Computed values

r2SCAN + SOC run on Cs₄AsH (space group C2/c, monoclinic) finished: spin splitting of the valence band = 0.00 meV, valence-band spin-splitting coefficient α = 0.00 eV Å, SOC-induced conduction-band spin splitting = 0.00 meV, spin-splitting parameter α of the conduction band = 0.00 eV Å
r2SCAN + SOC run on TlLaSe₂ (space group R3̄m, rhombohedral) finished: spin splitting of the valence band = 0.00 meV, valence-band spin-splitting coefficient α = 0.00 eV Å, SOC-induced conduction-band spin splitting = 0.00 meV, spin-splitting parameter α of the conduction band = 0.00 eV Å
r2SCAN + SOC run on La₂SiO₅ (space group C2/c, monoclinic) finished: spin splitting of the valence band = 0.00 meV, valence-band spin-splitting coefficient α = 0.00 eV Å, SOC-induced conduction-band spin splitting = 0.00 meV, spin-splitting parameter α of the conduction band = 0.00 eV Å
r2SCAN + SOC run on In₇Br₉ (space group Pa3̄, cubic) finished: spin splitting of the valence band = 0.00 meV, valence-band spin-splitting coefficient α = 0.00 eV Å, SOC-induced conduction-band spin splitting = 0.00 meV, spin-splitting parameter α of the conduction band = 0.00 eV Å
r2SCAN + SOC run on ZnIr2S4 (space group Fd-3m) finished: spin splitting of the valence band = 0.00 meV, valence-band spin-splitting coefficient α = 0.00 eV Å, SOC-induced conduction-band spin splitting = 0.00 meV, spin-splitting parameter α of the conduction band = 0.00 eV Å
r2SCAN + SOC run on LiLaIn₂Cl₆ (space group C2/m, monoclinic) finished: spin splitting of the valence band = 0.00 meV, valence-band spin-splitting coefficient α = 0.00 eV Å, SOC-induced conduction-band spin splitting = 0.00 meV, spin-splitting parameter α of the conduction band = 0.00 eV Å
r2SCAN + SOC run on NaLa(SeO4)2 (space group P-1) finished: spin splitting of the valence band = 0.00 meV, valence-band spin-splitting coefficient α = 0.00 eV Å, SOC-induced conduction-band spin splitting = 0.00 meV, spin-splitting parameter α of the conduction band = 0.00 eV Å
r2SCAN + SOC run on KMg₂AlF₈ (space group C2/m, monoclinic) finished: spin splitting of the valence band = 0.00 meV, valence-band spin-splitting coefficient α = 0.00 eV Å, SOC-induced conduction-band spin splitting = 0.00 meV, spin-splitting parameter α of the conduction band = 0.00 eV Å
r2SCAN + SOC run on CaZnGeO₄ (space group Cmcm, orthorhombic) finished: spin splitting of the valence band = 0.00 meV, valence-band spin-splitting coefficient α = 0.00 eV Å, SOC-induced conduction-band spin splitting = 0.00 meV, spin-splitting parameter α of the conduction band = 0.00 eV Å
r2SCAN + SOC run on BiGa₂OF₇ (space group Imm2, orthorhombic) finished: spin splitting of the valence band = 8 meV, SOC-induced conduction-band spin splitting = 280 meV
r2SCAN + SOC run on Ag₂ZnP₂S₆ (space group C2/c, monoclinic) finished: spin splitting of the valence band = 0.00 meV, valence-band spin-splitting coefficient α = 0.00 eV Å, SOC-induced conduction-band spin splitting = 0.00 meV, spin-splitting parameter α of the conduction band = 0.00 eV Å
r2SCAN + SOC run on RbBSe₃ (space group P2₁/c, monoclinic) finished: spin splitting of the valence band = 0.00 meV, valence-band spin-splitting coefficient α = 0.00 eV Å, SOC-induced conduction-band spin splitting = 0.00 meV, spin-splitting parameter α of the conduction band = 0.00 eV Å
r2SCAN + SOC run on KNa₂O(OH) (space group I4mm, tetragonal) finished: spin splitting of the valence band = 0.00 meV, SOC-induced conduction-band spin splitting = 0.00 meV
r2SCAN + SOC run on Ba3Lu2O5Te (space group P4/mmm) finished: spin splitting of the valence band = 0.00 meV, valence-band spin-splitting coefficient α = 0.00 eV Å, SOC-induced conduction-band spin splitting = 0.00 meV, spin-splitting parameter α of the conduction band = 0.00 eV Å
r2SCAN + SOC run on C₇H₅Cl₂NS (space group P2₁/c, monoclinic) finished: spin splitting of the valence band = 0.00 meV, valence-band spin-splitting coefficient α = 0.00 eV Å, SOC-induced conduction-band spin splitting = 0.00 meV, spin-splitting parameter α of the conduction band = 0.00 eV Å
r2SCAN + SOC run on K₃BrF₂ (space group Immm, orthorhombic) finished: spin splitting of the valence band = 0.00 meV, valence-band spin-splitting coefficient α = 0.00 eV Å, SOC-induced conduction-band spin splitting = 0.00 meV, spin-splitting parameter α of the conduction band = 0.00 eV Å